Computed values

Formula & Symmetry & Functional & Result \\
\hline
MgCaTl$_2$Cl$_6$ & C2/m & r2SCAN+rVV10 & Tl 6s orbital occupancy per atom 2.0; mean energy of the filled thallium 6s states measured from the valence band edge -2.68 eV; Tl 6p orbital occupancy per atom 0.7; Cl 3p orbital occupancy per atom 5.7; mean energy of the filled chlorine 3p states measured from the valence band edge -1.56 eV \\
La6As2Te3Se & C2/m & r2SCAN+rVV10 & La 5d orbital occupancy per atom 2.1; La 4f orbital occupancy per atom 0.2; occupied La 4f band center relative to the Fermi level -2.24 eV; As 4s orbital occupancy per atom 1.5; occupied As 4s band center relative to the Fermi level -10.65 eV; As 4p orbital occupancy per atom 3.7 \\
Hf3Mn2Pt & P4/mmm & DFT-r2SCAN & Hf 5d orbital occupancy per atom 3.1; occupied Hf 5d band center relative to the Fermi level -2.26 eV; Mn 3d orbital occupancy per atom 6.0; occupied Mn 3d band center relative to the Fermi level -1.09 eV; Pt 5d orbital occupancy per atom 8.9; occupied Pt 5d band center relative to the Fermi level -4.24 eV \\
CrMo$_7$ & R$\bar{3}$m & DFT-r2SCAN & Mo 4d orbital occupancy per atom 5.2; occupied Mo 4d band center relative to the Fermi level -2.92 eV; Cr 3d orbital occupancy per atom 5.0; occupied Cr 3d band center relative to the Fermi level -2.31 eV \\
Co$_2$ZrHfSb$_2$ & Pm & DFT-r2SCAN & Hf 5d orbital occupancy per atom 3.1; mean energy of the filled hafnium 5d states measured from the valence band edge -2.06 eV; Zr 4d orbital occupancy per atom 3.2; mean energy of the filled zirconium 4d states measured from the valence band edge -1.90 eV; Co 3d orbital occupancy per atom 8.1; mean energy of the filled cobalt 3d states measured from the valence band edge -1.14 eV \\
C$_6$H$_{12}$N$_2$O$_6$P$_2$Zn$_2$ & P2$_1$/c & r2SCAN+rVV10 & C 2p orbital occupancy per atom 3.0; mean energy of the filled carbon 2p states measured from the valence band edge -4.64 eV; P 3p orbital occupancy per atom 1.3; mean energy of the filled phosphorus 3p states measured from the valence band edge -4.99 eV; O 2p orbital occupancy per atom 5.1; mean energy of the filled oxygen 2p states measured from the valence band edge -2.59 eV \\
CsSb$_2$O$_8$P & C2/m & DFT-r2SCAN & P 3p orbital occupancy per atom 1.1; mean energy of the filled phosphorus 3p states measured from the valence band edge -5.62 eV; O 2p orbital occupancy per atom 5.1; mean energy of the filled oxygen 2p states measured from the valence band edge -2.53 eV \\
HfCoGe & Pnma & DFT-r2SCAN & Hf 5d orbital occupancy per atom 3.1; occupied Hf 5d band center relative to the Fermi level -2.73 eV; Co 3d orbital occupancy per atom 7.9; occupied Co 3d band center relative to the Fermi level -2.03 eV; Ge 4s orbital occupancy per atom 1.3; occupied Ge 4s band center relative to the Fermi level -9.70 eV \\
TlAgHfSe2S & P21/m & r2SCAN+rVV10 & Tl 6s orbital occupancy per atom 1.9; mean energy of the filled thallium 6s states measured from the valence band edge -4.86 eV; Tl 6p orbital occupancy per atom 0.9; Ag 4d orbital occupancy per atom 9.8; mean energy of the filled silver 4d states measured from the valence band edge -4.38 eV; Hf 5d orbital occupancy per atom 2.7 \\
IrO2H5Cl6 & C2/c & r2SCAN+rVV10 & Cl 3p orbital occupancy per atom 5.3; mean energy of the filled chlorine 3p states measured from the valence band edge -2.20 eV \\
Bi$_2$CaO$_4$ & Fdd2 & DFT-r2SCAN & Bi 6s orbital occupancy per atom 1.7; mean energy of the filled bismuth 6s states measured from the valence band edge -9.18 eV; Bi 6p orbital occupancy per atom 1.4; mean energy of the filled bismuth 6p states measured from the valence band edge -4.46 eV; O 2p orbital occupancy per atom 5.1; mean energy of the filled oxygen 2p states measured from the valence band edge -3.27 eV \\
Co$_2$YLaSi$_2$ & P4mm & DFT-r2SCAN & La 5d orbital occupancy per atom 2.4; occupied La 5d band center relative to the Fermi level -2.13 eV; La 4f orbital occupancy per atom 0.2; occupied La 4f band center relative to the Fermi level -1.74 eV; Y 4d orbital occupancy per atom 2.2; occupied Y 4d band center relative to the Fermi level -2.31 eV \\
Al$_{10}$Fe$_2$Sr & Cmcm & DFT-r2SCAN & Fe 3d orbital occupancy per atom 7.1; occupied Fe 3d band center relative to the Fermi level -1.95 eV; Al 3p orbital occupancy per atom 2.2; occupied Al 3p band center relative to the Fermi level -3.89 eV \\
Ga$_6$Cu$_3$Co & P3m1 & DFT-r2SCAN & Co 3d orbital occupancy per atom 8.1; occupied Co 3d band center relative to the Fermi level -1.87 eV; Cu 3d orbital occupancy per atom 9.7; occupied Cu 3d band center relative to the Fermi level -4.27 eV; Ga 4s orbital occupancy per atom 1.1; occupied Ga 4s band center relative to the Fermi level -7.25 eV \\
Ba3Zn2As4 & C2/m & r2SCAN+rVV10 & Ba 5p orbital occupancy per atom 6.0; occupied Ba 5p band center relative to the Fermi level -13.56 eV; Zn 3d orbital occupancy per atom 10; occupied Zn 3d band center relative to the Fermi level -7.28 eV; As 4s orbital occupancy per atom 1.8; occupied As 4s band center relative to the Fermi level -10.42 eV \\
K3ScNp2Te6 & C2/m & r2SCAN+rVV10 & K 3p orbital occupancy per atom 6.0; mean energy of the filled potassium 3p states measured from the valence band edge -14.27 eV; Sc 3d orbital occupancy per atom 1.6; mean energy of the filled scandium 3d states measured from the valence band edge -2.25 eV; Np 6d orbital occupancy per atom 2.0; Np 5f orbital occupancy per atom 4.2 \\